Rb$_{2}$GeClI$_{3}$ (Immm) by PET-MAD-S 1.6 (machine-learned potential) → heat of formation -1.37 eV per atom
Hf$_{3}$Zr$_{2}$CN$_{4}$ (I4mm), substitutional phosphorus impurity at the carbon site ($\mathrm{P_{C}}$), substituted fraction x = 1/5 by r²SCAN → substitution energy 1.80 eV